{"formula": "amorphous InGaZnO4 cooled from the melt at 270 K/ps", "case": "O atom (bonded to 3 In and 2 Zn; to 1 In and 2 Zn without the defect; 3.71 Å from the defect) at interstitial H (charge +1; as a hydroxyl; nearest metals Ga at 2.4 Å, Zn at 2.5 Å, Zn at 2.6 Å, In at 2.9 Å and Zn at 2.9 Å)", "xc": "r²SCAN", "remark": "such values missed their lab check; a learned potential made the glass; includes a lasting rearrangement of the glass", "¹⁷O QCC (C_Q) [MHz]": -2.16, "quadrupolar asymmetry": 0.68}